{"compound": "SnPtS₄", "space_group": "P2/m, No. 10", "system": "two-dimensional (2D) nanosheet, 2 monolayers", "method": "LDA", "E_vac − E_VBM [eV]": 6.27}
{"compound": "Sb₄Se₃Te₃", "space_group": "P-1, No. 2", "system": "Bi_Se (3-fold site), site fraction 1/9", "method": "MACE-MPA-0 (machine-learned potential)", "substitution energy [eV]": 0.45}
{"compound": "InSe", "system": "two-dimensional (2D) nanosheet", "method": "PBEsol", "formation energy [eV per atom]": -0.45}
{"compound": "HfSn₃O₈", "space_group": "Pmmm, No. 47", "system": "Fe_Sn (site 2 of 3), site fraction 1/6", "method": "PBEsol", "substitution energy [eV]": 2.55}
{"compound": "rhombohedral Sb", "space_group": "R-3m", "system": "Si substituting for Sb, 1 in 32", "method": "r²SCAN+rVV10", "remark": "doubtful", "electronic DOS in a window of about ±0.4 eV centered on the Fermi energy [states/eV per atom]": 0.154}
{"compound": "D022 TaAl3", "space_group": "I4/mmm", "method": "RPBE", "remark": "doubtful: it includes the strain energy of another functional's geometry", "formation energy [eV per atom]": -0.31, "measured": "formation enthalpy = -0.283 eV/atom (298 K)"}
{"compound": "KLi₄TaO₅", "space_group": "P-1, No. 2", "method": "mBJ", "electron effective mass [m₀]": 3.99}
{"compound": "Li₂ClBr(110) surface", "space_group": "P4/mmm, No. 123", "system": "21.4 Å thick", "method": "HSE06@PBE", "E_vac − E_CBM [eV]": 1.25}